DFT results

We ran r2SCAN on Ni3Au3Sn2 [No. 166] ((11-20) biaxial strain, ε = +0.75%) and found that its density of states within about 0.2 eV of the Fermi level is 0.439 states/eV per atom, its energy relative to the unstrained cell is 0.315 meV/atom and its mean in-plane stress, positive in tension is 0.423 GPa.
We ran LDA on a two-dimensional (2D) nanosheet of NbMoS3Se (strained -0.5% along both in-plane axes) and found that its density of states within about 0.2 eV of the Fermi level is 0.598 states/eV per atom.
We ran r2SCAN+D3(BJ) on CdSn3O4 [No. 25] (remark: doubtful) and found that its density of states within about 0.2 eV of the Fermi level is 0.058 states/eV per atom.
When hcp Cd [P63/mmc] is calculated with PBEsol, the density of states within about 0.2 eV of the Fermi level is 0.209 states/eV per atom.
We ran optB86b-vdW on Ta2TiVC4 [No. 12] (under uniaxial strain of +2.4% in the [010] direction, other dimensions fixed) and found that its density of states within about 0.2 eV of the Fermi level is 0.431 states/eV per atom.
We ran LDA on VHfTaS6 [No. 156] (in the VHfTaSe6 lattice) and found that its density of states within about 0.2 eV of the Fermi level is 0.426 states/eV per atom, its spin polarisation near the Fermi level is 45.86 % and its largest spin moment on one atom is 1.056 μB.
We ran PBE on Ag2NiSn [No. 225] and found that its density of states within about 0.2 eV of the Fermi level is 0.540 states/eV per atom and its mean Fermi velocity is 5.986 10⁵ m/s.
When FePtPdNi [No. 47] (under uniaxial strain of +2% in the [010] direction, other dimensions fixed) is calculated with PBE, the density of states within about 0.2 eV of the Fermi level is 0.805 states/eV per atom, the mean Fermi velocity is 3.150 10⁵ m/s, the spin polarisation near the Fermi level is -57.61 %, the largest spin moment on one atom is 3.310 μB, the energy relative to the unstrained cell is 4.980 meV/atom and the uniaxial stress, positive in tension is 5.595 GPa.
We ran RPBE on HfMo3N4 [No. 10] and found that its density of states within about 0.2 eV of the Fermi level is 0.455 states/eV per atom.
We ran LDA on Ge2Ga2Te5 [No. 160] (remark: doubtful) and found that its density of states within about 0.2 eV of the Fermi level is 0.269 states/eV per atom.
We ran revPBE on BaAl2PbO6 [P4/mmm] and found that its density of states within about 0.2 eV of the Fermi level is 0.633 states/eV per atom.
We ran PBE on Mn2Fe3PdNi4 [No. 99] (uniaxial strain ε = +1.5% along [110]) and found that its density of states within about 0.2 eV of the Fermi level is 0.798 states/eV per atom, its spin polarisation near the Fermi level is -53.43 %, its largest spin moment on one atom is 3.549 μB, its energy relative to the unstrained cell is 1.175 meV/atom and its uniaxial stress, positive in tension is 1.913 GPa.
We ran PBE on NiCuZn2 [No. 47] and found that its density of states within about 0.2 eV of the Fermi level is 0.411 states/eV per atom, its mean Fermi velocity is 6.561 10⁵ m/s, its shear modulus (Hill average) is 41.55 GPa, its Young's modulus (Hill average) is 112.6 GPa, its Poisson's ratio (Hill average) is 0.355 and its longitudinal speed of sound in a polycrystal is 4.700 km/s.
When NiSi [Pmmn] (+3.6% uniaxial strain along [010]) is calculated with LDA, the density of states within about 0.2 eV of the Fermi level is 0.260 states/eV per atom, the mean Fermi velocity is 5.785 10⁵ m/s, the energy relative to the unstrained cell is 3.357 meV/atom and the uniaxial stress, positive in tension is 3.326 GPa.
We ran r2SCAN on TcNBr [No. 187] and found that its density of states within about 0.2 eV of the Fermi level is 0.793 states/eV per atom.
When Nb3ZrCN3 [No. 6] (+2.4% biaxial strain parallel to (001), zero out-of-plane strain) is calculated with PBE, the density of states within about 0.2 eV of the Fermi level is 0.424 states/eV per atom.
We ran PBEsol on TaMoCSn [No. 25] and found that its density of states within about 0.2 eV of the Fermi level is 0.508 states/eV per atom and its mean Fermi velocity is 3.716 10⁵ m/s.
We ran PBE on HfZrNbN3 [No. 156] (uniaxial strain ε = +1.5% along [0001]) and found that its density of states within about 0.2 eV of the Fermi level is 0.352 states/eV per atom and its uniaxial stress, positive in tension is 4.531 GPa.
We ran PBE on fluorite-type LuH2 [Fm-3m] (+1% biaxial strain in the (111) plane, other dimensions held) and found that its density of states within about 0.2 eV of the Fermi level is 0.194 states/eV per atom, its mean Fermi velocity is 7.161 10⁵ m/s, its energy relative to the unstrained cell is 1.598 meV/atom and its mean in-plane stress, positive in tension is 2.316 GPa.
When InAlTe3 [No. 194] is calculated with r2SCAN (remark: doubtful), the density of states within about 0.2 eV of the Fermi level is 0.058 states/eV per atom.
We ran LAK on SnGe7 [No. 38] (uniaxial strain ε = +2% along [100]) and found that its density of states within about 0.2 eV of the Fermi level is 0.011 states/eV per atom.
When TiWRu2 [No. 123] ((001) biaxial strain, ε = -3%) is calculated with PBEsol, the density of states within about 0.2 eV of the Fermi level is 0.674 states/eV per atom, the mean Fermi velocity is 5.035 10⁵ m/s, the energy relative to the unstrained cell is 31.20 meV/atom and the mean in-plane stress, positive in tension is -10.90 GPa.
We ran PBEsol on CuAuO2 [No. 166] (external pressure of 4 GPa) (remark: doubtful: the run may have ended in a false, metastable or unconverged electronic or spin state) and found that its density of states within about 0.2 eV of the Fermi level is 0.850 states/eV per atom, its mean Fermi velocity is 2.844 10⁵ m/s and its largest spin moment on one atom is 0.000 μB.
We ran r2SCAN on PbTiS3 [Pm-3m] (at 6 GPa) and found that its density of states within about 0.2 eV of the Fermi level is 0.220 states/eV per atom.
When a sheet of SnGeS2TeSe is calculated with rSCAN (remark: doubtful), the density of states within about 0.2 eV of the Fermi level is 0.201 states/eV per atom.
We ran PBE+rVV10L on Mo3CrN4 [No. 164] (under uniaxial strain of +1.6% in the [1-100] direction, other dimensions fixed) and found that its density of states within about 0.2 eV of the Fermi level is 0.581 states/eV per atom.
When WMo [Ama2] (-0.8% biaxial strain in the (010) plane) is calculated with r2SCAN, the density of states within about 0.2 eV of the Fermi level is 0.367 states/eV per atom, the energy relative to the unstrained cell is 3.265 meV/atom and the mean in-plane stress, positive in tension is -3.941 GPa.
When HfZr4C2N3 [No. 8] ((001) biaxial strain, ε = -2.4%) is calculated with r2SCAN, the density of states within about 0.2 eV of the Fermi level is 0.231 states/eV per atom.
When L12 Mg3In is calculated with PBEsol, the density of states within about 0.2 eV of the Fermi level is 0.399 states/eV per atom, the mean Fermi velocity is 10.41 10⁵ m/s, the Drude plasma energy (mean over directions) is 7.954 eV and the resistivity times mean free path, ρλ (mean over directions) is 9.161 10⁻¹⁶ Ω m².
We ran r2SCAN on TaNbAsP [No. 25] (uniaxial strain ε = +0.8% along [010]) and found that its density of states within about 0.2 eV of the Fermi level is 0.133 states/eV per atom.
Experimentally, Fe (Im-3m) has a shear modulus of 82 GPa (polycrystal, electrolytic) and a Young's modulus of 206 GPa (commercially pure). When Fe [No. 225] is calculated with PBEsol, the density of states within about 0.2 eV of the Fermi level is 1.637 states/eV per atom, the mean Fermi velocity is 3.694 10⁵ m/s, the shear modulus (Hill average) is 192.1 GPa, the Young's modulus (Hill average) is 479.3 GPa, the elastic constant C11 is 473.9 GPa and the elastic constant C12 is 238.2 GPa.
We ran SCAN on BaSrMo2O6 [No. 123] ((001) biaxial strain, ε = -2.4%) and found that its density of states within about 0.2 eV of the Fermi level is 0.336 states/eV per atom.